{"formula": "La₃CoSi₃I", "sg": "R3m", "xc": "DFT (r2SCAN)", "mass per unit volume [g/cm^3]": 5.72, "crystal binding energy relative to isolated atoms [eV/atom]": 4.85, "electronic DOS g(EF) [per eV per atom]": 0.464}
{"formula": "Na2CuAs", "sg": "Cmcm", "xc": "DD-r2SCANH with spin-orbit coupling", "minimum direct energy gap less the fundamental gap with the dielectric-dependent hybrid DD-r²SCANH [eV]": 0.12}
{"formula": "MgHgGeSiAsP3", "sg": "P1", "xc": "r2SCAN+rVV10", "formation energy [eV/atom]": -0.24}
{"formula": "La₃PdGa", "sg": "Cmmm", "xc": "DFT (r2SCAN)", "cell volume per atom [Å^3/atom]": 28.6}
{"formula": "CaHfN2", "sg": "R-3m", "xc": "DD-r2SCANH with spin-orbit coupling", "calculated VBM–CBM gap [eV]": 1.56}
{"formula": "Al₆ON₅Cl (0 1 0) surface", "sg": "Cc", "xc": "r2SCAN+rVV10", "surface energy per unit area [J/m^2]": 1.79}
{"formula": "TlHo₂(AsO₄)₃", "sg": "I4₁/a", "xc": "G0W0@r2SCAN", "remark": "4f levels left out", "calculated fundamental band gap from G₀W₀ [eV]": 4.05}
{"formula": "Ga2Se5", "sg": "C2/m", "xc": "DFT (r2SCAN)", "energy separation between the CBM and the opposite-spin conduction band edge [eV]": 0.00, "vertical energy gap from the conduction band edge to the next band up [eV]": 0.77, "minimum splitting between the top two valence bands near the VBM [eV]": 0.33, "smallest principal effective mass of holes [m₀]": 0.50, "mh* along the heaviest direction [m₀]": 2.90, "splitting between the spin-up and spin-down valence band maxima [eV]": 0.00}